Computed values

[r2SCAN+U+rVV10] CoMn2O4 [I41/amd]: theoretical density = 5.12 g cm⁻³, energy relative to competing phases = -25 meV per atom
[r²SCAN] Al3Co4Fe [P4/mmm]: theoretical density = 6.79 g cm⁻³, energy relative to competing phases = 21 meV per atom, cohesive energy per atom = 4.74 eV per atom, DOS(E_F) = 0.23 per eV per atom
[r²SCAN] N5TiZr4 [C2/m]: theoretical density = 6.91 g cm⁻³, energy relative to competing phases = 46 meV per atom, cohesive energy per atom = 7.04 eV per atom, DOS(E_F) = 0.37 per eV per atom
[r2SCAN+rVV10] MgO6P2 [C2/c]: theoretical density = 2.91 g cm⁻³, energy relative to competing phases = 6 meV per atom, cohesive energy per atom = 5.52 eV per atom [experimental value: MgO6P2 (amorphous): density = 2.43 g/cm³ (melt-quenched glass)]
[r²SCAN] KO7V3 [Pmmn]: theoretical density = 3.15 g cm⁻³, energy relative to competing phases = 33 meV per atom, cohesive energy per atom = 5.73 eV per atom
[r2SCAN+D4] 2H β-GaSe: theoretical density = 5.00 g cm⁻³, energy relative to competing phases = -92 meV per atom [experimental value: density = 5.03 g/cm³ (hexagonal)]
[r²SCAN] CuAu-ordered GaInP2: theoretical density = 4.47 g cm⁻³, energy relative to competing phases = 29 meV per atom, cohesive energy per atom = 3.43 eV per atom
[r²SCAN] C3GaNb4 [P63/mmc], no spin: theoretical density = 7.69 g cm⁻³, cohesive energy per atom = 7.09 eV per atom, DOS(E_F) = 0.279 per eV per atom
[r²SCAN] HgLa3O2 [Immm]: theoretical density = 7.66 g cm⁻³, energy relative to competing phases = 10 meV per atom, DOS(E_F) = 0.57 per eV per atom
[r2SCAN+U] GaO6Sc2V [Ibca]: theoretical density = 4.62 g cm⁻³, energy relative to competing phases = 45 meV per atom
[r²SCAN] Co4Fe5 [I4/mmm]: theoretical density = 8.29 g cm⁻³, energy relative to competing phases = 6 meV per atom, cohesive energy per atom = 4.89 eV per atom, DOS(E_F) = 0.33 per eV per atom
[r²SCAN] Ag5BaIn [I-4m2]: theoretical density = 8.56 g cm⁻³, energy relative to competing phases = 27 meV per atom, cohesive energy per atom = 2.87 eV per atom, DOS(E_F) = 0.31 per eV per atom
[r2SCAN+rVV10] Mg3Se4Zn [Pmn21]: theoretical density = 3.75 g cm⁻³, energy relative to competing phases = 25 meV per atom, cohesive energy per atom = 3.53 eV per atom
[r2SCAN+rVV10] ISb2Te [R-3m]: theoretical density = 5.76 g cm⁻³, energy relative to competing phases = 25 meV per atom, cohesive energy per atom = 2.56 eV per atom
[r²SCAN] CdMgP4Si2 [I-4]: theoretical density = 3.13 g cm⁻³, energy relative to competing phases = -2 meV per atom, cohesive energy per atom = 3.62 eV per atom
[r2SCAN+rVV10] CdO4Sr3 [Cmmm]: theoretical density = 5.75 g cm⁻³, energy relative to competing phases = 30 meV per atom, cohesive energy per atom = 4.90 eV per atom
[r²SCAN] Er3Sb2Se [Immm]: theoretical density = 8.48 g cm⁻³, energy relative to competing phases = 0 meV per atom, DOS(E_F) = 0.27 per eV per atom
[r2SCAN+rVV10] Cs2ZnSnTe4 [I-42m]: theoretical density = 5.31 g cm⁻³, energy relative to competing phases = -6 meV per atom, cohesive energy per atom = 2.89 eV per atom
[r²SCAN] NbB [Fm-3m]: theoretical density = 7.03 g cm⁻³, cohesive energy per atom = 6.97 eV per atom, DOS(E_F) = 0.195 per eV per atom [experimental value: NbB (orthorhombic, Cmcm): density = 7.6 g/cm³ (calculated from the unit cell)]
[r²SCAN] Al7O48SbTa16 [Fmmm], no spin: theoretical density = 8.37 g cm⁻³, cohesive energy per atom = 7.02 eV per atom
[r²SCAN] Fe5Mn5Si6 [Amm2]: theoretical density = 6.24 g cm⁻³, energy relative to competing phases = 10 meV per atom, cohesive energy per atom = 4.56 eV per atom, DOS(E_F) = 0.55 per eV per atom
[r²SCAN] FeSb2 [Pnnm]: theoretical density = 7.84 g cm⁻³, energy relative to competing phases = 74 meV per atom, cohesive energy per atom = 3.18 eV per atom, DOS(E_F) = 0.29 per eV per atom [experimental value: density = 8.16 g/cm³ (loellingite, 298 K)]
[r²SCAN] AsPd8Sn2 [P4/mmm]: theoretical density = 10.89 g cm⁻³, energy relative to competing phases = -5 meV per atom, cohesive energy per atom = 4.33 eV per atom, DOS(E_F) = 0.41 per eV per atom
[r2SCAN+rVV10] InLa2Pd2 [P4/mbm]: theoretical density = 8.23 g cm⁻³, energy relative to competing phases = -26 meV per atom, cohesive energy per atom = 4.88 eV per atom, DOS(E_F) = 0.61 per eV per atom
[r2SCAN+rVV10] Sr2BeO3 [C2/c]: theoretical density = 4.43 g cm⁻³, energy relative to competing phases = 88 meV per atom, cohesive energy per atom = 5.67 eV per atom
[r²SCAN] Ti6PtAu [Pm-3]: theoretical density = 8.71 g cm⁻³, energy relative to competing phases = 2 meV per atom, cohesive energy per atom = 5.19 eV per atom, DOS(E_F) = 0.74 per eV per atom
[r²SCAN] Hf3Zr [P-6m2]: theoretical density = 11.50 g cm⁻³, cohesive energy per atom = 6.19 eV per atom, DOS(E_F) = 0.637 per eV per atom
[r²SCAN] Cu15Al4Ge [P4/mmm]: theoretical density = 7.76 g cm⁻³, energy relative to competing phases = 18 meV per atom, cohesive energy per atom = 3.98 eV per atom, DOS(E_F) = 0.26 per eV per atom
[r²SCAN] Ba3Lu2O6 [I4/mmm]: theoretical density = 7.20 g cm⁻³, energy relative to competing phases = 16 meV per atom, cohesive energy per atom = 6.16 eV per atom
[r²SCAN] Hg8S15SeSr8 [P1]: theoretical density = 4.86 g cm⁻³, energy relative to competing phases = 63 meV per atom, cohesive energy per atom = 3.33 eV per atom
[r²SCAN] BiTeZr3 [P21/m]: theoretical density = 8.11 g cm⁻³, energy relative to competing phases = 16 meV per atom, cohesive energy per atom = 4.98 eV per atom, DOS(E_F) = 0.58 per eV per atom
[r2SCAN+D4] GeSe [Cmcm]: theoretical density = 4.74 g cm⁻³, DOS(E_F) = 0.072 per eV per atom [experimental value: GeSe (orthorhombic, Pnma): density = 5.56 g/cm³]